ordered WS1.5Se0.5 (P-6m2) (P-6m2 ordering, 20% unlike pairs) was studied in r²SCAN (remark: doubtful: it includes the strain energy of another functional's geometry), where its energy difference ΔE with respect to the P-3m1 arrangement having 20% dissimilar-atom pairs equals -0.025 meV atom⁻¹.